DFT results

Q: What does DFT (PBEsol) give for neutral antisite arsenic on the antimony sublattice (site 2 of 2) in AsGa₇P₄Sb₂ [Cm] (28-atom cell, from the pure elements) (remark: doubtful: it relaxed to a cell whose proportions differ from the given one's by over 8%)?
A: The formation enthalpy is -0.5 eV.

Q: What does DFT (PBEsol) give for the (100) surface of Sc2In3GaN6 [C2/m] (14.4 Å film)?
A: The calculated band gap Eg is 0.0 eV.

Task: estimate the HSEsol result for palladium selenide (Pd₂Se₃) [Cmcm].
Answer: calculated lowest direct band-gap energy E_dir 1.006 eV

Task: estimate the HSE12s result for cobalt-site iron in Co(dca)2 [Pnnm] (1 in 4).
Answer: calculated largest gap near EF 4.524 eV, calculated electronic gap between occupied and empty levels 4.524 eV, total spin magnetic moment of the cell 3 μB and largest local magnetic moment (spin contribution) 0.908 μB

Q: What does r2SCAN+rVV10 give for Pt substituting for Ir in IrO2 [P42/mnm] (1 in 8)?
A: The D(E) averaged from about 0.4 eV below to about 0.4 eV above EF is 0.453 states/eV per atom.

Task: estimate the DFT (PBEsol) result for magnesium-site copper in La₂MgO₆Si [R3̄] (1 in 7).
Answer: total spin magnetic moment of the cell 1 μB and largest local magnetic moment (spin contribution) 0.639 μB

Q: What does PBEsol+DMFT give for the (0001) surface plane of Co₃Pd intermetallic [P6₃/mmc] (8.2 Å film)?
A: The maximum PM-phase persistent d-shell moment is 1.593 μB, the max. d-shell μ_inst is 1.879 μB and the m*/m_band is 4.330.

Task: estimate the DFT (PBEsol) result for TiMoCo₆ intermetallic [Pmm2].
Answer: D(E) averaged from about 0.4 eV below to about 0.4 eV above EF 1.291 states/eV per atom, spin polarisation in the vicinity of the Fermi level -6.35 % and largest local magnetic moment (spin contribution) 0.497 μB

Q: What does HSE06 hybrid DFT give for neutral antisite iridium on the indium sublattice (site 1 of 2) in iridium indium oxide (IrIn₈O₈) [I4/mmm] (34-atom cell)?
A: The total spin magnetic moment of the cell is 0.000 μB and the largest local magnetic moment (spin contribution) is 0.000 μB.

Task: estimate the DFT (PBEsol) result for chromium-site manganese in Co₂CrGa Heusler alloy (1 in 8).
Answer: D(E) averaged from about 0.4 eV below to about 0.4 eV above EF 0.932 states/eV per atom, spin polarisation in the vicinity of the Fermi level 81.06 %, total spin magnetic moment of the cell 25.11 μB and largest local magnetic moment (spin contribution) 2.834 μB

Task: estimate the HISS result for a 2D slab of CoMoO₆Te [P2₁2₁2] (1 layer) (remark: not the ground state).
Answer: calculated band gap Eg 4.3 eV

Q: What does r2SCAN+D3(BJ)-ATM give for zinc-site antimony in melilite-type distrontium zinc disilicate (1 in 4)?
A: The total spin magnetic moment of the cell is 1 μB and the largest local magnetic moment (spin contribution) is 0.188 μB.

Task: estimate the HSE06 hybrid DFT result for the (100) surface of Cd2SnGeP4 [I-4] (5.8 Å film).
Answer: calculated lowest direct band-gap energy E_dir 1.591 eV

Task: estimate the SOGGA result for the (100) surface of Mg5In2Ga [I4/mmm] (11.1 Å film) (remark: doubtful: it includes the strain energy of another functional's geometry).
Answer: surface energy γ 0.8 J m⁻²

Q: What does vdW-DF-cx give for a neutral vacant aluminum site (4-fold site) in ScNi₂Al₃ intermetallic [P6₃/mmc] (48-atom cell, from the pure elements) (remark: doubtful: it includes the strain energy of another functional's geometry)?
A: The formation enthalpy is 1.8 eV.

Task: estimate the DFT (PBEsol) result for the (11-20) surface of Zr2BTe [P63/mmc] (9.0 Å film).
Answer: average nearest-neighbor distance 2.462 Å, slab thickness d between the centres of the outermost atoms 7.963 Å and minimum nearest-neighbour distance 2.299 Å

Q: What does r2SCAN+SOC give for the (001) surface plane of MoPd₁₂ intermetallic [Im3̄] (7.3 Å film)?
A: The calculated band gap Eg is 0.0 eV.

Q: What does r2SCAN meta-GGA give for indium hafnium tin oxide (In₄HfSn₂O₁₂) [P1]?
A: The optical absorption threshold at 10 per micron is 3.995 eV, the reflectance at 589 nm is 12.89 %, the n at 589 nm is 2.121, the extinction coefficient at 589 nm is 0.000, the n at 193 nm is 2.230 and the extinction coefficient at 193 nm is 0.673.

Q: What does r2SCAN+SOC give for the (110) surface plane of Ti₃Pt₅ intermetallic [P4/mmm] (11.7 Å film) (remark: doubtful: it includes the strain energy of another functional's geometry)?
A: The surface energy γ is 1.6 J m⁻².

Task: estimate the r2SCAN meta-GGA result for ordered Mg₀.₅Cd₀.₅Te₀.₂₅Se₀.₇₅ [C2].
Answer: calculated band gap Eg 2.0 eV

Q: What does PET-MAD-S 1.6 (machine-learned potential) give for Cu8In [I4/mmm]?
A: The enthalpy of formation is 0.0 eV atom⁻¹.

Task: estimate the HSE06 hybrid DFT result for Cl substituting for Te (7-fold site) in KNaPtTe2 [Cmc21] (1 in 12) (remark: doubtful: a hybrid seldom loses a moment, so this one has probably kept a false state from its start).
Answer: calculated largest gap near EF 1.055 eV, calculated electronic gap between occupied and empty levels 0.000 eV, total spin magnetic moment of the cell 0.000 μB and largest local magnetic moment (spin contribution) 0.000 μB

Q: What does HSE06 hybrid DFT give for a neutral Ga-on-Cu antisite in CuGaSi2O6 [R3] (40-atom cell)?
A: The calculated electronic gap between occupied and empty levels is 1.394 eV.

Q: What does r2SCAN meta-GGA give for a neutral vacant zinc site (site 1 of 7) in ordered Mg₀.₁₂₅Zn₀.₈₇₅Se₀.₁₂₅Te₀.₈₇₅ [Cm] (32-atom cell)?
A: The calculated largest gap near EF is 1.833 eV and the calculated electronic gap between occupied and empty levels is 0.000 eV.

Q: What does DFT (PBEsol) give for lanthanum gold bromide (La₄AuBr₅) [C2/m]?
A: The volume per atom is 33 Å³ per atom.

Q: What does r2SCAN+D3(BJ) give for Hf2TaSe6 [R-3]?
A: The unit cell dimension a is 6.324 Å, the c-axis lattice parameter is 18.66 Å, the density is 7.797 g/cm^3, the average nearest-neighbor distance is 2.617 Å and the mean layer spacing is 6.220 Å.

Task: estimate the r2SCAN meta-GGA result for NbNiSn [F-43m].
Answer: unit cell dimension a 5.973 Å, density 8.424 g/cm^3, average nearest-neighbor distance 2.587 Å and minimum nearest-neighbour distance 2.587 Å

Task: estimate the HSE06 hybrid DFT result for Ca₃SeTe₂ [P3̄m1].
Answer: hole eff. mass (directional harmonic avg.) 0.361 m_0

Task: estimate the HSE06 hybrid DFT result for carbon-site silicon (6-fold site) in Al₈C₃N₄ [R3̄m] (1 in 9).
Answer: D(E) averaged from about 0.4 eV below to about 0.4 eV above EF 0.080 states/eV per atom

Task: estimate the HISS result for V3C [Cmcm].
Answer: calculated band gap Eg 0.0 eV

Q: What does DFT-LDA give for Cu8Se [I4/mmm] (remark: doubtful: it includes the strain energy of another functional's geometry)?
A: The enthalpy of formation is 0.1 eV atom⁻¹.

Task: estimate the PBEsol+DMFT result for the (110) surface plane of zirconium molybdenum oxide (ZrMoO₄) [I4₁/amd] (8.8 Å film).
Answer: maximum PM-phase persistent d-shell moment 1.868 μB and max. d-shell μ_inst 2.193 μB